DFT results

Hf3NbO8 (space group Pm-3m), +1.5% biaxial strain parallel to (001) | GGA-PBEsol | energy relative to the unstrained cell: 8.522 meV/atom | mean in-plane stress, positive in tension: 8.971 GPa
Tl3NbS2Se2 (space group Fmm2), under biaxial strain of -3.6% in the (001) plane, other dimensions fixed | GGA-PBEsol (remark: doubtful) | energy relative to the unstrained cell: 17.06 meV/atom